Simulation summary

Ta$_{3}$C (space group P6$_{3}$/mmc), (20$\bar{2}$1) surface plane; r²SCAN; surface energy γ 2.60 J/m²
L12 MnNi$_{3}$, (1 1 1) surface plane; r²SCAN; surface energy γ 2.19 J/m²
Ca$_{15}$Sc(BO$_{3}$)(SeO$_{3}$)$_{15}$ (space group P1), (1 0 0) surface plane; r²SCAN; surface energy γ 0.26 J/m²
strontium magnesium tantalate (space group P2$_{1}$/c), (2 0 1) surface plane; r²SCAN; surface energy γ 1.42 J/m²
Ir$_{2}$HfIn (space group I4/mmm), (1 0 0) surface plane; r²SCAN; surface energy γ 2.18 J/m²
MgAl$_{2}$Te$_{4}$ (space group Aem2), (1 0 2) surface plane; r2SCAN+rVV10 (remark: may be polar); surface energy γ 0.54 J/m²
RuIrSbTeS$_{2}$ (space group P2$_{1}$), (0 0 1) surface plane; r2SCAN+rVV10; surface energy γ 1.19 J/m²
Mg2Pt7Au (space group P4/mmm), (113) surface; r²SCAN; surface energy γ 1.63 J/m²
TiGeSe$_{3}$ (space group Fddd), (1 0 1) surface plane; r2SCAN+rVV10; surface energy γ 0.34 J/m²
Ir$_{6}$BeGa$_{4}$Al (space group P2$_{1}$), (1 0 2) surface plane; r²SCAN; surface energy γ 1.95 J/m²
RaCu2ThS4 (space group P21), (001) surface; r²SCAN; surface energy γ 0.45 J/m²
Li$_{2}$AgSc$_{3}$S$_{6}$ (space group P31m), (11$\bar{2}$2) surface plane; r²SCAN; surface energy γ 0.52 J/m²